{"compound": "Ag2GaBTeSe3", "space_group": "P1", "method": "PET-OMAD-S+D3(BJ) (machine-learned potential)", "bulk modulus [GPa]": 60}
{"compound": "MgCu₂GeTe₄", "space_group": "I-42m, no. 121", "method": "DFT-PBEsol", "bulk modulus [GPa]": 51}